Calculated properties

r²SCAN+rVV10 gives the HfSSe-over-HfS<sub>2</sub> heterostructure (Se-Hf-S upward) with a top-layer displacement of 5/12 along the long cell diagonal relative to AbC CaB stacking (sites lettered from the bottom, anions upper-case, strained to a shared lattice, AbC AbC at 1/3) (remark: not checked against measurements) an energy relative to AbC AbC stacking of 11.11 meV per unit cell, an interlayer spacing between the facing atomic planes of 3.152 Å and an electrostatic potential step (vacuum above minus below) of 30.3 mV.
r²SCAN ΔSCF on r²SCAN+rVV10 geometries gives a C atom (bonded to N and 3 C; one of 2 alike) of intact adsorbed Mo(NtBu)2(NMe2)2 on uncovered (111) face of copper (surface coverage 0.67 nm⁻²) (remark: its lab check passed, but had no case like this) a core-level C 1s binding energy (from the Fermi level, calibrated to one measured line) of 286.24 eV.
DFT (r2SCAN) predicts that an O atom (bonded to 3 Ga; 2.83 Å from the defect) at an O vacancy holding one H (charge +1; as H on metal; the missing O was bonded to 3 Ga; nearest metals Ga at 1.8 Å, Ga at 1.8 Å, Ga at 3.3 Å, Ga at 3.4 Å and Ga at 3.4 Å) in In-Ga-Zn oxide (amorphous, 1:3:2 metal atomic ratio) (remark: such values missed their lab check; a learned potential made the glass) has a quadrupole coupling C_Q of ¹⁷O of 6.62 MHz and a field-gradient asymmetry η of 0.08.
LAK on r²SCAN geometries gives an O atom (bonded to 2 In and 1 Ga; 2.45 Å from the defect) at an O vacancy holding two H (charge 0; as two H on metals; the missing O was bonded to 2 In, 1 Ga and 1 Zn; nearest metals Zn at 2.1 Å, Ga at 2.1 Å, In at 2.2 Å, In at 2.3 Å and In at 3.4 Å) in In-Ga-Zn oxide (amorphous, 5:1:3 metal atomic ratio) (remark: such values missed their lab check; a learned potential made the glass) a quadrupole coupling C_Q of ¹⁷O of 4.19 MHz.
hybrid DFT (HSE06) predicts that a vanadium substitutional on Si complexed with a Be substitutional on Si in 4H-carborundum (4H polytype, charge 0, spin 1/2, on the hexagonal site of Si and the quasi-cubic site of Si, about C1 symmetry, nucleus: Be with 3 C at 1.81 to 1.89 Å, part of the defect, 2.26 Å from the atom with the most spin) has an isotropic ⁹Be hyperfine coupling a of 4.12 MHz, an axial ⁹Be hyperfine coupling b (A∥ = a + 2b) of -1.59 MHz, a quadrupole coupling eQVzz/h of ⁹Be of 1.50 MHz, a field-gradient asymmetry η of 0.56, a net spin on the atom (in its Voronoi cell) of 0.061 electrons and a net s spin on the atom (in its PAW sphere) of -0.002 electrons.
DFT (r2SCAN) gives an Co atom inserted into amorphous LaAlO<sub>3</sub> (total charge +3, E<sub>F</sub> halfway between the band edges, sample mean over cells with the metal at each cell's lowest-energy site) (remark: not checked against measurements; a learned potential made the glass) a solution energy (against bulk Co) of 1.94 eV and a solution energy (against a free Co atom) of -2.69 eV.
r²SCAN on r²SCAN+rVV10 geometries gives a C atom (in a molecule with no bond to the surface; bonded to N and 3 C; one of 2 alike) of intact adsorbed Mo(NtBu)2(NMe2)2 on α-cristobalite SiO2(101) with 4.9 single silanols per nm² (coverage 0.61 per nm²) a Bader charge of C (ground state) of 0.42 e, a Bader charge of C (with the core hole, counting its charge) of -0.68 e, an adsorbate's gain of Bader electrons with the core hole (which overstates the charge transfer) of 0.05 and a range of the initial-state C 1s shifts over the like atoms (highest less lowest) of 0.32 eV.
DFT (r2SCAN) predicts that the Be<sub>Ga</sub>–Al<sub>Ga</sub> pair in wurtzite gallium(III) nitride [P6<sub>3</sub>mc, No. 186] (charge 0, Cs symmetry, local vibrational mode: the 5th highest of 8, in a phonon gap) (remark: its lab check passed, but had no case like this) has a harmonic wavenumber of 440 cm-1 and a harmonic wavenumber (¹⁵N in place of ¹⁴N at an N 1.88 Å from the defect's Al) of 434 cm-1.
DFT (r2SCAN) gives H impurity at the bcc W Σ7 (321)[-111] symmetric tilt GB (area per solute atom of 0.94 nm²) (remark: this method missed its lab check) a segregation energy from an interstitial site in bulk W (negative if bound) (most stable site) of -1.01 eV.
r²SCAN+rVV10 gives wz-AlN:Zn,Hf with 16.7% Zn and 16.7% Hf as percentages of all cation sites ((0001) epitaxial film, 0% biaxial strain, alloy modeled by one Al<sub>32</sub>Zn<sub>8</sub>Hf<sub>8</sub>N<sub>48</sub> SQS, polarization reversal of 48 formula units along the lowest path found without constraints) a volume per cation site (at the transition state) of 22.79 Å³, a c/a ratio (at the transition state) of 1.586 and a theoretical band gap (at the transition state) of 2.24 eV.
TASK predicts that interstitial F near the interface of HfO2/SiO2 on Si(001) (model 2) (0.2 Å into the amorphous SiO2 from interface 3, the second interface of SiO2 with HfO2, bonded to 1 Hf at charge -1) (remark: one site in one model; shallow levels aren't counted) has a stable charge across the gap of Si of -1 e.
HSE06 on r²SCAN geometries gives a Zn atom (bonded to 5 O; 3.99 Å from the defect) at interstitial H (charge +1; as a hydroxyl; nearest metals Ga at 2.5 Å, Ga at 2.6 Å, Ga at 2.6 Å, Ga at 3.1 Å and Ga at 3.2 Å) in amorphous In-Ga-Zn oxide (In:Ga:Zn = 1:4:1) (remark: such values missed their lab check; a learned potential made the glass) a quadrupole coupling C_Q of ⁶⁷Zn of 15.6 MHz.